derived from HSE06, and from the study of doping limits (r2SCAN, against HSE06's band edges) predicts that Mg3Zn5Pt4O16 [P2/m] has an energy span from the hole-doping limit to the electron-doping limit of 1.33 eV.